r2SCAN+rVV10 gives the reaction Hf* + pyridine(g) → Hf(py)* (py = pyridine) at a top Hf atom (originally bonded to already come out onto the surface, 6.3 Å from its site, and has 6 F) on m-HfO2(-111) fluorinated to 18.3 F per nm² (rebuilt surface geometry, in-plane cell area 1.31 nm²) (remark: not checked against measurements; the surface has many rebuilt forms, and lower ones may exist; the surface is metastable, as it has a lower form) an energy change on ligand uptake of -1.88 eV.
CCSD(T)//PBE0-D3(BJ) gives the gas-phase reaction GeCl(OH)3 → GeCl(OH)2 + OH (remark: not checked against measurements) a bond strength as the dissociation enthalpy at T = 298 K of 435.2 kJ/mol.